magnesium indium selenide [#111] by PET-OMAD-S (machine-learned potential) => elastic constant C44 20.75 GPa, Poisson's ratio (Hill average) 0.287, longitudinal speed of sound in a polycrystal 3.305 km/s, transverse speed of sound in a polycrystal 1.807 km/s, elastic Debye temperature 198.0 K
AlSiO3 [P-31m] by MS-B86bl => mean electron mass 1.09 electron masses
MgCuInTe₃ [#8] by DFT (LDA) => volume 30.5 Å³ per atom
Ge2BiSbSe5 [Cm], +1% uniaxial strain along [100] by DFT-r2SCAN => volume 27.8 Å³ per atom
BaRhSbO₆ [#149] by optPBE-vdW => bulk modulus 86 GPa
Hf₂MoN [#71] by DFT-r2SCAN => density 12.04 g/cm³, mean distance to the nearest neighbour 2.125 Å, lattice constant a 3.280 Å, lattice constant b 3.998 Å, lattice constant c 9.820 Å, mean distance from the Mo site to its 2 nearest neighbours 1.999 Å
MgTiN₂ [#62] by DFT-r2SCAN => lowest optical phonon at the zone centre (negative if imaginary) 120.9 cm⁻¹, mean lattice thermal conductivity at 300 K 24.46 W/(m K), mean lattice thermal conductivity at 300 K with a single isotope of each element 24.93 W/(m K)
CGe₁₂Si₃ [#156] by DFT-HSE06 => calculated band gap 0.00 eV